DFT results

## cubic Pr₁₂Ni₆Ga in Im3̄, No. 204
DFT-r2SCAN results
volume: 26.8 Å³ per atom

## tetragonal Sr₈HfTi₇O₂₄ in I4mm, No. 107
r2SCAN+U results
volume: 12.2 Å³ per atom